1. InGaZnO4 (P2/m), Ag on Ga's site, Ga and Zn ordered in rows, charge -1, spin 1/2, about Cs symmetry, nucleus: O with 1 Ga at 1.90 Å, 2 Zn at 2.02 Å and 1 Ag at 2.15 Å, 2.15 Å from the atom with the most spin: HSE06 hybrid DFT isotropic hyperfine interaction with the oxygen-17 nucleus -55.5 MHz, oxygen-17 anisotropic hyperfine constant b, defined by A∥ = a + 2b -28.7 MHz, N↑ − N↓ in the atom's Voronoi cell 0.169 electrons, s-orbital spin population in the atom's PAW sphere 0.008 electrons, p contribution to the site's PAW-sphere spin magnetisation 0.146 electrons
2. interstitial fluorine in amorphous indium gallium oxide (In:Ga = 3:1), charge -1, as a fluoride ion, with F bonded to In at 2.09 Å, In at 2.34 Å, In at 2.37 Å: r2SCAN meta-GGA (remark: a learned potential made the glass) highest local vibrational mode frequency of the defect (harmonic, frozen host) 411 1/cm, Bader charge on that F atom -0.79 e
3. gas-phase dissociative electron attachment e⁻ + GaMe2(dmp) → GaMe(dmp)⁻ + CH3, dmp: 3-dimethylaminopropyl: PBE0-D3(BJ)//ωB97X-D3(BJ) (remark: not checked against measurements) thermodynamic energy threshold E_thr at 0 K 2.81 eV
4. CHC on Si-terminated C54-TiSi2(111): rev-vdW-DF2 net Bader charge of the adsorbate -2.46 e, Δφ on adsorption at 1.36 nm² per adsorbate -0.08 eV, highest-frequency harmonic mode of the adsorbate 2927 1/cm